| formula | symmetry | case | method | remark | result |
|---|---|---|---|---|---|
| Zr2NbPt9 | P4/mmm | neutral C interstitial, 24-atom cell | HSE06 | doubtful: the average over energy may be far from the value at the Fermi level itself, and can even change the other way | near-Fermi-level density of states (DOS, window half-width ≈ 0.4 eV) 0.294 states/eV per atom |
| Ta4W3Ir | Pmmm | Hf substituting for Ta (next to 8 W), 6.25% Hf | optB88-vdW | - | near-Fermi-level density of states (DOS, window half-width ≈ 0.4 eV) 0.551 states/eV per atom |
| rhombohedral LiIrBi2O6 | R3 | Te atom occupying a Bi lattice site (Te_Bi) (site 1 of 2), 1 out of 8 | HSE06 | doubtful: it relaxed to a cell whose proportions differ from the given one's by over 8% | near-Fermi-level density of states (DOS, window half-width ≈ 0.4 eV) 0.079 states/eV per atom |
| monoclinic Sn2Si6C7Ge | Cm | - | PBEsol | - | near-Fermi-level density of states (DOS, window half-width ≈ 0.4 eV) 0.086 states/eV per atom |
| rhombohedral CuGeAsTe | R3m | Sn atom occupying an As lattice site (Sn_As), 1 out of 7 | PBEsol | - | near-Fermi-level density of states (DOS, window half-width ≈ 0.4 eV) 0.277 states/eV per atom |
| orthorhombic ordered Zr0.5Ti1.5N | Amm2 | neutral missing N atom (v_N) (next to 5 Ti and 1 Zr), calculated in a cell of 24 atoms | AM05 | - | near-Fermi-level density of states (DOS, window half-width ≈ 0.4 eV) 0.661 states/eV per atom |
| Pt7Zn2 | P-31m | - | r2SCAN | - | near-Fermi-level density of states (DOS, window half-width ≈ 0.4 eV) 0.675 states/eV per atom; Hill shear modulus 73.11 GPa; polycrystalline Young's modulus (Hill) 199.1 GPa; C11 362.4 GPa; C12 176.9 GPa; C13 181.2 GPa |
| hexagonal Ni3N | P6322 | S atom occupying a N lattice site (S_N), doped with 16.7% sulfur | PBEsol | - | near-Fermi-level density of states (DOS, window half-width ≈ 0.4 eV) 0.655 states/eV per atom |
| tetragonal ZrNbGa | P4/nmm | - | HSE06 | - | near-Fermi-level density of states (DOS, window half-width ≈ 0.4 eV) 0.649 states/eV per atom |
| orthorhombic Zr3GaO | Cmcm | neutral missing O atom (v_O), calculated in a cell of 30 atoms | MS-PBEl | - | near-Fermi-level density of states (DOS, window half-width ≈ 0.4 eV) 0.654 states/eV per atom |
| orthorhombic MgCu3O4 | Cmmm | - | SOGGA | - | near-Fermi-level density of states (DOS, window half-width ≈ 0.4 eV) 0.475 states/eV per atom; DOS spin polarization near EF -12.42 %; largest local spin magnetic moment μ_spin 0.588 μ_B |
| A15 V3Pt | Pm-3n | Mo atom occupying a vanadium lattice site (Mo_V), 1 out of 24 | HSE06 | - | near-Fermi-level density of states (DOS, window half-width ≈ 0.4 eV) 0.786 states/eV per atom |
| hexagonal Zr6MnIn2 | P-62m | - | r²SCAN+rVV10 | - | near-Fermi-level density of states (DOS, window half-width ≈ 0.4 eV) 1.022 states/eV per atom |
| trigonal Y3IrRhPtZn3 | P3 | neutral Rh self-interstitial (Rh_i), calculated in a cell of 27 atoms | r²SCAN+SOC | - | near-Fermi-level density of states (DOS, window half-width ≈ 0.4 eV) 0.481 states/eV per atom |
| cubic Ni3CuO | Pm-3m | Ag atom occupying a Cu lattice site (Ag_Cu), 1 out of 8 | r2SCAN | - | near-Fermi-level density of states (DOS, window half-width ≈ 0.4 eV) 1.028 states/eV per atom |
| tetragonal NbPt12Al3 | P4/mmm | neutral missing Al atom (v_Al) (site 2 of 2), calculated in a cell of 32 atoms | PBEsol | - | near-Fermi-level density of states (DOS, window half-width ≈ 0.4 eV) 0.563 states/eV per atom |
| cubic Ni3CuAl4 | Im-3m | neutral antisite Cu on the Al sublattice (Cu_Al), calculated in a cell of 32 atoms | SG4 | - | near-Fermi-level density of states (DOS, window half-width ≈ 0.4 eV) 0.374 states/eV per atom |
| tetragonal Sc2VRh5B2 | P4/mbm | Nb atom occupying a vanadium lattice site (Nb_V), 1 out of 4 | HSE06 | - | near-Fermi-level density of states (DOS, window half-width ≈ 0.4 eV) 0.178 states/eV per atom; DOS spin polarization near EF 6.74 %; total magnetization of the cell 6.407 μ_B; largest local spin magnetic moment μ_spin 1.861 μ_B |
| Ca4Ir | I41/amd | (001) surface, 6.1 Å film | r²SCAN+SOC | - | near-Fermi-level density of states (DOS, window half-width ≈ 0.4 eV) 0.654 states/eV per atom |
| tetragonal Sr4SnP | P4/mmm | neutral antisite Sn on the P sublattice (Sn_P), calculated in a cell of 24 atoms | TM | - | near-Fermi-level density of states (DOS, window half-width ≈ 0.4 eV) 0.393 states/eV per atom |
| Sc4PdAg3 | P4/mmm | - | PBEsol | - | near-Fermi-level density of states (DOS, window half-width ≈ 0.4 eV) 0.925 states/eV per atom |
| orthorhombic SrCu2O3 | Cmmm | - | LDA | - | near-Fermi-level density of states (DOS, window half-width ≈ 0.4 eV) 0.310 states/eV per atom |
| tetragonal PtPd12In3 | P4/mmm | Ag atom occupying an In lattice site (Ag_In) (site 1 of 2), 1 out of 6 | r²SCAN+SOC | - | near-Fermi-level density of states (DOS, window half-width ≈ 0.4 eV) 0.916 states/eV per atom |
| TiCuB | Cmcm | - | HSE06 | - | near-Fermi-level density of states (DOS, window half-width ≈ 0.4 eV) 0.235 states/eV per atom |